BaTb2MgO5 (barium terbium magnesium oxide) (Pnma, No. 62) was studied in r2SCAN, at 300 K with vibrations, where its r2SCAN volume at 300 K including vibrational effects equals 14.13 Å³/atom.